Computed values

At the LDA level, Cl substituting for Te (site 3 of 3) in MgTe [R3m] (1 in 12) (remark: doubtful) shows a net spin magnetic moment per cell of 0.104 Bohr magnetons and a max. atomic spin moment m$_{s}$ of 0.004 Bohr magnetons.